| Formula | Space group | Functional | Remark | E$_{FM}$ − E$_{AFM}$ for the lowest antiparallel configuration (RPA) [meV per magnetic atom] |
|---|---|---|---|---|
| O$_{17}$V$_{9}$ | P$\bar{1}$ | derived from the RPA on the spins' coupling (on r²SCAN+U's orbitals) | too small to rank the orders | -1 |
| F$_{6}$Ga$_{2}$Mn | Pnma | derived from the RPA on the spins' coupling (on r²SCAN+U's orbitals) | too small to rank the orders | 2 |
| cobalt indate | Fd$\bar{3}$m | derived from the RPA on the spins' coupling (on r²SCAN+U's orbitals) | too small to rank the orders | 3.7 |
| AuCuF$_{5}$ | P$\bar{1}$ | derived from the RPA on the spins' coupling (on r²SCAN+U's orbitals) | - | 35 |
| CrSCl | Pmmn | derived from the RPA on the spins' coupling (on r²SCAN+U's orbitals) | too small to rank the orders | -0.9 |
| Fe$_{7}$Li$_{5}$O$_{12}$ | P2/m | derived from the RPA on the spins' coupling (on r²SCAN+U's orbitals) | - | 18 |
| bavsiite (BaO$_{7}$Si$_{2}$V) | - | derived from the RPA on the spins' coupling (on r²SCAN+U's orbitals) | too small to rank the orders | 1 |
| CoGa2O4 | Fd-3m | derived from the RPA on the spins' coupling (on r²SCAN+U's orbitals) | - | 7 |
| rhombohedral bismuth iron oxide | R3c | derived from the RPA on the spins' coupling (on r²SCAN+U's orbitals) | - | 190 |
| Y2MnS4 | Cmc21 | derived from the RPA on the spins' coupling (on r²SCAN+U's orbitals) | too small to rank the orders | 4.7 |
| Ca$_{3}$CoNb$_{2}$O$_{9}$ | P2$_{1}$/c | derived from the RPA on the spins' coupling (on r²SCAN+U's orbitals) | too small to rank the orders | 1.1 |
| Bi4MnFe3O12 | P1 | derived from the RPA on the spins' coupling (on r²SCAN+U's orbitals) | - | 108 |
| MnO$_{3}$Zr | R$\bar{3}$ | derived from the RPA on the spins' coupling (on r²SCAN+U's orbitals) | - | 10 |
| LiFeGeO4 | Imma | derived from the RPA on the spins' coupling (on r²SCAN+U's orbitals) | - | 7 |
| F$_{6}$NiPb | R$\bar{3}$ | derived from the RPA on the spins' coupling (on r²SCAN+U's orbitals) | too small to rank the orders | 2 |
| GeMn$_{3}$O$_{6}$ | R3 | derived from the RPA on the spins' coupling (on r²SCAN+U's orbitals) | - | 46 |
| CoO$_{6}$Pt$_{3}$ | Cmmm | derived from the RPA on the spins' coupling (on r²SCAN+U's orbitals) | too small to rank the orders | 2 |
| F$_{6}$FeIn | R$\bar{3}$ | derived from the RPA on the spins' coupling (on r²SCAN+U's orbitals) | too small to rank the orders | 2 |
| Cs$_{2}$F$_{6}$KMn | I4/mmm | derived from the RPA on the spins' coupling (on r²SCAN+U's orbitals) | - | 0.1 |
| Fe$_{2}$LiO$_{8}$Rh$_{3}$ | R3m | derived from the RPA on the spins' coupling (on r²SCAN+U's orbitals) | - | 78 |
| YMoO3 | Pnma | derived from the RPA on the spins' coupling (on r²SCAN+U's orbitals) | - | 95 |
| FeO$_{5}$PZn | Cc | derived from the RPA on the spins' coupling (on r²SCAN+U's orbitals) | - | 96 |
| CrLiO$_{4}$V | Imma | derived from the RPA on the spins' coupling (on r²SCAN+U's orbitals) | - | 16 |
| orthorhombic BaSm2NiO5 | Immm | derived from the RPA on the spins' coupling (on r²SCAN+U's orbitals) | - | 54 |